DFT results

compound  symmetry  system  theory  longitudinal sound speed in the polycrystalline material [km/s]  transverse acoustic velocity vT in polycrystalline form [km/s]  Debye temperature from elastic wave velocities [K]
InLa  Pm3̄m, cubic  on the lattice of ThLa  PET-OMat-S (machine-learned potential)  2.719  1.293  132.9